HSE06 run on rhombohedral Tl2BaCr2O8 in R-3m, rhombohedral finished: theoretical min. direct gap = 4.05 eV, density = 5.85 g/cm^3, decomposition energy ΔE_d (compound minus competing phases) = -2 meV atom⁻¹
r2SCAN run on tetragonal FeCo4 in I4/m, tetragonal finished: site magnetic moment (max.) = 3.00 μB, volume magnetization μ_0M = 2.21 T, spin polarization ratio at the Fermi energy (absolute value) = 64 %, energy of the lowest non-ferromagnetic order relative to the ferromagnetic state = 197 meV per magnetic atom [measured: Fe0.2Co0.8 (alloy): saturation moment per atom 1.95 μB]
r2SCAN run on triclinic ordered Ge0.3125Si0.6875 in P1, triclinic, interstitial H (remark: may include the filling of a band) finished: interstitial hydrogen binding energy = -1.69 eV
HSE06 run on hexagonal CaCd7O8 in P-6m2, hexagonal finished: theoretical electronic band gap = 1.34 eV
HSE06 run on NiAs-type BaO in P6_3/mmc, hexagonal finished: theoretical min. direct gap = 3.84 eV [measured: BaO (NaCl type, Fm-3m): smallest direct gap 3.98 eV (single crystal, 2 K, direct gap at X point)]
r²SCAN+rVV10, against HSE06's band edges run on cubic ordered Mg0.75Cd0.25Se in P-43m, cubic, Ag substituting for Mg finished: acceptor charge transition level referenced to the VBM = 1.33 eV, depth of the deepest CTL from the closest band edge = 1.33 eV
r²SCAN+rVV10 run on tetragonal Al2TeS2 in I4_1md, tetragonal finished: hydrogenic donor ionization energy E_D = 125.6 meV, donor Bohr radius = 7.8 angstrom, static permittivity ε_s in the screened Coulomb potential of a point charge = 7.5
r²SCAN+U run on FeAs2O6 in P-31m, neutral O vacancy, O-rich finished: defect formation enthalpy ΔH_f = 4.03 eV